Computed values

We ran mBJ on HfSnO4 (Pnc2) and found that its calculated band gap is 4.63 eV. We ran DFT-PBE on B19 TiPt (fixed MoPt cell) and found that its density of states within about 0.2 eV of the Fermi level is 0.973 states/eV per atom and its mean Fermi velocity is 3.381 10⁵ m/s. When HfZr2TiS8 (Amm2) is calculated with SevenNet-l3i5 (machine-learned potential), the energy of formation is -1.35 eV per atom. We ran DFT-r2SCAN on tetragonal perovskite strontium stannate (under biaxial strain of +3% in the (100) plane, other dimensions fixed) and found that its mean electron mass is 0.28 electron masses. We ran r²SCAN+D3(BJ) on NbW3S8 (Imm2) (biaxial ε_∥ = -2%, (010) plane) and found that its density of states within about 0.4 eV of the Fermi level is 0.256 states/eV per atom, its energy relative to the unstrained cell is 14.26 meV/atom and its mean in-plane stress, positive in tension is -6.342 GPa. When Ba2BiSbO6 (Fm-3m) (+1.2% biaxial strain in the (001) plane) is calculated with PET-OMat-S+D3(BJ) (machine-learned potential), the energy relative to the unstrained cell is 3.797 meV/atom and the mean in-plane stress, positive in tension is 3.088 GPa. We ran DFT-PBEsol on Mg3ZnO4 (R-3m) (at a pressure of 6 GPa) and found that its lattice constant a is 2.958 Å, its lattice constant c is 28.90 Å, its density is 4.601 g/cm³, its mean distance to the nearest neighbour is 2.082 Å, its shortest distance from Mg to its first shell of neighbours is 2.071 Å and its longest distance from Mg to its first shell of neighbours is 2.087 Å. We ran DFT-r2SCAN on kesterite Ag2ZnSiSe4 and found that its energy of formation is -0.47 eV per atom. When MgCu2VO4 (P-6m2) is calculated with AM05+U, the calculated band gap is 0.00 eV. When RuCu3 (Fm-3m) is calculated with DFT-r2SCAN, the volume is 12.3 Å³ per atom. We ran DFT (LDA) on PtAg6CuAl8 (Pmmm) and found that its density of states within about 0.4 eV of the Fermi level is 0.342 states/eV per atom. When LiCaAlF6 (P-31c) (-1.5% biaxial strain in the (0001) plane) is calculated with DFT (LDA) (remark: doubtful), the hole mass (harmonic mean over directions) is 8.001 m_e.